| compound | space group | method | result |
|---|---|---|---|
| Na₂Mn₂Si₂O₇ | P2₁/c | r2SCAN+U | largest spin moment within a sphere 4.10 μB; mean spin splitting in the top 1 eV of filled states 0.005 eV; mean spin splitting in the bottom 1 eV of empty states 0.019 eV; best other order less best altermagnet 0.1 meV per magnetic atom |
| Fe2Rh5Ir5 | P-1 | r²SCAN | largest spin moment within a sphere 3.25 μB |
| BaMn₂O₄ | P2₁/m | r2SCAN+U | largest spin moment within a sphere 3.34 μB |
| titanium aluminide | Pmma | r²SCAN | largest spin moment within a sphere 0.73 μB |